DFT results

| formula | space group | system | functional | remark | result |
|---|---|---|---|---|---|
| ordered Mg0.5Zn0.5Se | P-4m2 | N substituting for Se (N_Se), ordered alloy | DD-RSH-CAM | a lower state may be missing; this method missed its lab check | transition level above valence band (+3/+1) 0.36 eV; transition level below conduction band (+3/+1) 3.40 eV; transition level above valence band (+1/0) 0.61 eV; transition level below conduction band (+1/0) 3.15 eV; transition level above valence band (0/-1) 0.95 eV; transition level below conduction band (0/-1) 2.80 eV |
| the reactant complex of the gas-phase abstraction Nb(N(CH3)2)5 + H → Nb(CH3NCH2)(N(CH3)2)4 + H2 | - | doublet | PBE0-D3(BJ)//ωB97X-D3(BJ) | not checked against measurements | enthalpy at 298 K relative to the separated reactants -54.0 kJ/mol |